DFT results

## α-cristobalite SiO₂(101) slab with 4.9 single Si–OH groups per square nanometer of surface, reaction O-BH2* + H2O → O-BH(OH)* + H2 (co-reactant's ligand exchange; following O-H* + BH3 → O-BH2* + H2; the grafted B is bonded to one O of the surface), 1.63 nm² cell
transition-state theory on RPBE//r2SCAN+rVV10 results
remark: r2SCAN+rVV10 missed its lab check on barriers
lg(k/s⁻¹) for passage over the barrier from the adsorbed state at 300 °C: 6.4
lg(k/s⁻¹) for passage over the barrier from the adsorbed state at 400 °C: 7.2

## NH₂/NH-terminated β-Si₃N₄(0001) (6.0 NH₂/nm², 6.0 NH/nm²), etch step (*N)2(*NH)SiH + HF(g) + H2O(g) → (*N)2(*NH)SiF + H2(g) + H2O(g) (HF replacing H, with H2O as the proton's relay), 1.50 nm² cell
transition-state theory on HSE06-D3(BJ)//r2SCAN+rVV10 results
remark: r2SCAN+rVV10 missed its lab check on barriers; a higher saddle may lie on the way
log10 of the rate constant in s⁻¹ for passage from the adsorbed state through the TS at 25 °C: -23.3
log10 of the rate constant in s⁻¹ for passage from the adsorbed state through the TS at 250 °C: -7.8
log10 of the rate constant in s⁻¹ for passage from the adsorbed state through the TS at 600 °C: 0.4

## 2×1-reconstructed Ge(100) with each dimer atom terminated by one H, reaction Ge-H* + Zr(NMe2)4 → Ge-Zr(NMe2)3* + HNMe2 (ligand exchange on a hydrogen-ended surface), 1.28 nm² cell
transition-state theory on r2SCAN+rVV10 results
remark: not checked against measurements
common logarithm of the rate constant in s⁻¹ for the adsorbed reactant to cross the barrier at 100 °C: 9.7
common logarithm of the rate constant in s⁻¹ for the adsorbed reactant to cross the barrier at 200 °C: 10.3
common logarithm of the rate constant in s⁻¹ for the adsorbed reactant to cross the barrier at 300 °C: 10.7
common logarithm of the rate constant in s⁻¹ for the adsorbed reactant to cross the barrier at 400 °C: 11.0

## Si(100)(2×1)-H, one H atop each dimer atom, etch step (*Si)SiBr3 + Br(g) → *Si• + SiBr4(g) (Br• breaking the last Si-Si back bond; once the site has reacted with 2 HBr), 1.18 nm² cell
transition-state theory on RPBE//r2SCAN+rVV10 results
remark: r2SCAN+rVV10 missed its lab check on barriers; a barrierless path may exist; semilocal DFT tends to lower or remove radicals' barriers; the path was followed in a higher electronic state
lg(k/s⁻¹) at 25 °C, reactant already adsorbed: 0.0
lg(k/s⁻¹) at 250 °C, reactant already adsorbed: 5.2
lg(k/s⁻¹) at 600 °C, reactant already adsorbed: 8.0